Formula & Symmetry & Method & Remark & Energy relative to the composition-weighted average of Be$_{3}$La$_{2}$As$_{4}$ and Be$_{3}$Y$_{2}$As$_{4}$ in their P$\bar{6}$m2 forms [meV/atom] \\
\hline
beryllium lanthanum yttrium arsenide Be$_{3}$LaYAs$_{4}$ & P$\bar{6}$m2 & MACE-MPA-0 (machine-learned potential) & doubtful: the cell and its end members may not have kept one structure & 4.324 \\